{"formula": "amorphous indium gallium zinc oxide with an atomic ratio of In:Ga:Zn = 2:3:1", "case": "O atom (bonded to 2 In and 1 Ga; 2.83 Å from the defect) at an O vacancy holding one H (charge -1; as H on metal; the missing O was bonded to 1 In, 2 Ga and 1 Zn; nearest metals Zn at 1.5 Å, Ga at 1.8 Å, Ga at 2.1 Å, Zn at 2.6 Å and In at 3.6 Å)", "xc": "r2SCAN meta-GGA", "remark": "such values missed their lab check; a learned potential made the glass; metals trap two of the electrons, and in HSE06 such forms are almost never as stable as charge +1", "¹⁷O quadrupole coupling C_Q (eQV_zz/h) [MHz]": 5.65, "asymmetry parameter of the nuclear quadrupole interaction": 0.35}
{"formula": "amorphous indium gallium zinc oxide with an atomic ratio of In:Ga:Zn = 2:1:1", "case": "O atom (bonded to 2 In and 1 Ga; 2.95 Å from the defect) at an O vacancy holding one H (charge +1; as H on metal; the missing O was bonded to 1 In, 1 Ga and 1 Zn; nearest metals Ga at 1.8 Å, In at 2.3 Å, Zn at 2.6 Å, Ga at 3.3 Å and Zn at 3.5 Å)", "xc": "HSE06 on r²SCAN geometries", "remark": "such values missed their lab check; a learned potential made the glass", "¹⁷O quadrupole coupling C_Q (eQV_zz/h) [MHz]": 4.11}
{"formula": "a-In-Zn-O (cation ratio In:Zn = 1:3)", "case": "O atom (bonded to 1 In and 3 Zn at 1.99 to 2.07 Å), defect-free quenched configuration #1", "xc": "r2SCAN meta-GGA", "remark": "such values missed their lab check; a learned potential made the glass", "¹⁷O quadrupole coupling C_Q (eQV_zz/h) [MHz]": -2.86, "asymmetry parameter of the nuclear quadrupole interaction": 0.25}
{"formula": "a-In-Ga-O (cation ratio In:Ga = 1:1)", "case": "O atom (bonded to 1 In and 2 Ga at 1.93 to 2.18 Å), defect-free quenched configuration #1", "xc": "HSE06 on r²SCAN geometries", "remark": "such values missed their lab check; a learned potential made the glass", "¹⁷O quadrupole coupling C_Q (eQV_zz/h) [MHz]": 5.05}
{"formula": "amorphous indium gallium zinc oxide with an atomic ratio of In:Ga:Zn = 1:1:2", "case": "O atom (bonded to 1 In, 1 Ga and 2 Zn; 3.61 Å from the defect) at interstitial H (charge -1; as a hydroxyl; nearest metals Zn at 2.6 Å, Zn at 2.6 Å, Ga at 2.6 Å, Ga at 2.6 Å and In at 2.9 Å)", "xc": "HSE06 on r²SCAN geometries", "remark": "such values missed their lab check; a learned potential made the glass; metals trap two of the electrons, and in HSE06 such forms are almost never as stable as charge +1; includes a lasting rearrangement of the glass", "¹⁷O quadrupole coupling C_Q (eQV_zz/h) [MHz]": 4.16}
{"formula": "amorphous In-Ga-Zn oxide (In:Ga:Zn = 1:2:1)", "case": "O atom (bonded to 1 In and 2 Ga; 3.09 Å from the defect) at an O vacancy (charge +2; the missing O was bonded to 1 In and 2 Ga; nearest metals Ga at 2.0 Å, In at 2.4 Å, Ga at 2.6 Å, Zn at 2.6 Å and In at 3.2 Å)", "xc": "r2SCAN meta-GGA", "remark": "such values missed their lab check; a learned potential made the glass; includes a lasting rearrangement of the glass", "¹⁷O quadrupole coupling C_Q (eQV_zz/h) [MHz]": 4.58, "asymmetry parameter of the nuclear quadrupole interaction": 0.54}
{"formula": "amorphous InGaZnO4 of low density (5.53 g/cm³)", "case": "O atom (bonded to 2 In and 1 Ga at 1.82 to 2.18 Å), defect-free, quenched sample 4", "xc": "r2SCAN meta-GGA", "remark": "such values missed their lab check; a learned potential made the glass", "¹⁷O quadrupole coupling C_Q (eQV_zz/h) [MHz]": 3.99, "asymmetry parameter of the nuclear quadrupole interaction": 0.70}
{"formula": "amorphous indium gallium zinc oxide with an atomic ratio of In:Ga:Zn = 3:1:2", "case": "O atom (bonded to 2 In and 1 Zn; 3.02 Å from the defect) at an O vacancy holding two H (charge 0; as two H on metals; the missing O was bonded to 2 In and 1 Ga; nearest metals Ga at 1.8 Å, In at 2.1 Å, In at 2.4 Å, Ga at 3.4 Å and Zn at 3.5 Å)", "xc": "r2SCAN meta-GGA", "remark": "such values missed their lab check; a learned potential made the glass", "¹⁷O quadrupole coupling C_Q (eQV_zz/h) [MHz]": 5.26, "asymmetry parameter of the nuclear quadrupole interaction": 0.33}
{"formula": "amorphous Ga2O3", "case": "O atom (bonded to 3 Ga; 1.61 Å from the defect) at an O vacancy holding two H (charge +2; as one H on metal and a hydroxyl; the missing O was bonded to 3 Ga; nearest metals Ga at 1.8 Å, Ga at 1.9 Å, Ga at 2.2 Å, Ga at 2.8 Å and Ga at 2.9 Å)", "xc": "LAK on r²SCAN geometries", "remark": "such values missed their lab check; a learned potential made the glass", "¹⁷O quadrupole coupling C_Q (eQV_zz/h) [MHz]": -4.20}
{"formula": "amorphous In-Ga-Zn oxide (In:Ga:Zn = 1:3:6)", "case": "O atom (bonded to 2 Ga and 2 Zn at 1.99 to 2.05 Å), defect-free, quenched sample 4", "xc": "HSE06 on r²SCAN geometries", "remark": "such values missed their lab check; a learned potential made the glass", "¹⁷O quadrupole coupling C_Q (eQV_zz/h) [MHz]": 3.73}
{"formula": "amorphous indium gallium zinc oxide with an atomic ratio of In:Ga:Zn = 3:1:1", "case": "O atom (bonded to 3 In and 1 Ga at 1.99 to 2.24 Å), defect-free quenched configuration #4", "xc": "LAK on r²SCAN geometries", "remark": "such values missed their lab check; a learned potential made the glass", "¹⁷O quadrupole coupling C_Q (eQV_zz/h) [MHz]": -1.19}
{"formula": "amorphous indium gallium zinc oxide with an atomic ratio of In:Ga:Zn = 5:1:6", "case": "O atom (bonded to 4 In at 2.11 to 2.32 Å), defect-free quenched configuration #1", "xc": "r²SCAN with semicore states", "remark": "such values missed their lab check; a learned potential made the glass", "¹⁷O quadrupole coupling C_Q (eQV_zz/h) [MHz]": -2.49}
{"formula": "amorphous In-Ga-Zn oxide (In:Ga:Zn = 10:1:1)", "case": "O atom (bonded to 2 In, 1 Ga and 1 Zn; 3.63 Å from the defect) at an O vacancy holding two H (charge +2; as one H on metal and a hydroxyl; the missing O was bonded to 2 In, 1 Ga and 1 Zn; nearest metals In at 2.1 Å, Zn at 2.2 Å, In at 2.2 Å, Ga at 2.4 Å and Ga at 3.7 Å)", "xc": "LAK on r²SCAN geometries", "remark": "such values missed their lab check; a learned potential made the glass", "¹⁷O quadrupole coupling C_Q (eQV_zz/h) [MHz]": 2.69}
{"formula": "amorphous indium gallium zinc oxide with an atomic ratio of In:Ga:Zn = 2:1:2", "case": "O atom (bonded to 4 In at 2.15 to 2.35 Å), defect-free quenched configuration #3", "xc": "HSE06 on r²SCAN geometries", "remark": "such values missed their lab check; a learned potential made the glass", "¹⁷O quadrupole coupling C_Q (eQV_zz/h) [MHz]": -3.29}
{"formula": "a-Ga-Zn-O (cation ratio Ga:Zn = 5:1)", "case": "O atom (bonded to 2 Ga and 1 Zn; 3.43 Å from the defect) at interstitial H (charge -1; as a hydroxyl; nearest metals Ga at 2.6 Å, Zn at 2.7 Å, Ga at 3.1 Å, Ga at 3.2 Å and Ga at 3.3 Å)", "xc": "LAK on r²SCAN geometries", "remark": "such values missed their lab check; a learned potential made the glass; metals trap two of the electrons, and in HSE06 such forms are almost never as stable as charge +1; includes a lasting rearrangement of the glass", "¹⁷O quadrupole coupling C_Q (eQV_zz/h) [MHz]": 3.52}
{"formula": "amorphous indium gallium zinc oxide with an atomic ratio of In:Ga:Zn = 1:3:2", "case": "O atom (bonded to 3 Ga at 1.86 to 1.89 Å) (the higher in coupling of 2 such), defect-free quenched configuration #4", "xc": "r²SCAN with semicore states", "remark": "such values missed their lab check; a learned potential made the glass", "¹⁷O quadrupole coupling C_Q (eQV_zz/h) [MHz]": 6.24}